DFT results

strontium carbonate (space group Ama2, orthorhombic), Si_C defect, site fraction 1/6
functional: r²SCAN
computed largest spacing between adjacent energy levels near the Fermi level: 4.910 eV
computed energy of the lowest unoccupied state relative to the highest occupied state: 4.910 eV

La2AgSi2 (space group P4/mbm), neutral Ag-on-Si antisite, 30-atom cell
functional: HSE
DOS near EF (about ±0.4 eV): 0.476 states/eV per atom

A15 V3Pd
functional: mBEEF
DOS near EF (about ±0.4 eV): 1.260 states/eV per atom

scheelite-type hafnium germanate, Ir_Ge defect, 12.5% Ir-doped
functional: optB88-vdW
cell spin magnetic moment: 1 μB
maximum spin magnetic moment on a single atom: 0.603 μB

AgZn2AlO4 (space group I-42m), Pb substituting for Al, 1 in 4
functional: r²SCAN
lattice parameter along the a axis: 4.820 Å
unit cell dimension c: 8.742 Å
mean dopant–neighbour distance over the 4 closest atoms: 2.161 Å
volume change per atom: 4.777 %

Mo5WSi2 (space group P-4m2, tetragonal)
functional: GGA-PBEsol
V/N: 14.4 Å³ per atom

Hf3AlN (space group Cmcm, orthorhombic)
functional: mBEEF
DOS near EF (about ±0.4 eV): 0.488 states/eV per atom

Rb2AuCuTe2 (space group C2/m), (100) surface, 8.0 Å film
functional: DFT-LDA
IP: 3.71 eV